niobium subcarbide (Nb2C) (P-3m1, #164) by optB88-vdW (remark: doubtful) → mean Fermi speed 2.699 10⁵ m/s
MgSc2Ir (P4/mmm, #123) by HSE06 (remark: doubtful) → mean Fermi speed 5.392 10⁵ m/s
BaSrRhGe (R3m, #160) by r²SCAN (remark: doubtful) → mean Fermi speed 2.341 10⁵ m/s
Mg2PdBi (P4/mmm, #123) by LDA (remark: doubtful) → mean Fermi speed 8.256 10⁵ m/s
Au2AgAl (P4/mmm, #123) by HISS (remark: doubtful) → mean Fermi speed 13.28 10⁵ m/s
MgInSnBi (P4mm, #99) by LDA (remark: doubtful) → mean Fermi speed 8.421 10⁵ m/s
tetragonal cerium dicarbide (I4/mmm, #139) by r²SCAN → mean Fermi speed 1.828 10⁵ m/s
CuInSn2 (P4/mmm, #123) by r²SCAN+SOC (remark: doubtful) → mean Fermi speed 9.197 10⁵ m/s
Hf2ZnIn (P4/mmm, #123) by HISS (remark: doubtful) → mean Fermi speed 3.981 10⁵ m/s
V2MoFe (Fm-3m, #225) by PBEsol (remark: doubtful) → mean Fermi speed 2.345 10⁵ m/s
Mo3Cr (P4/mmm, #123) by PBEsol → mean Fermi speed 4.222 10⁵ m/s, shear modulus (VRH average) 118.0 GPa, VRH Young's modulus 309.9 GPa, C11 487.4 GPa, C12 163.2 GPa, C13 173.5 GPa
anti-CdCl2-type yttrium hypocarbide by r²SCAN+SOC → mean Fermi speed 2.288 10⁵ m/s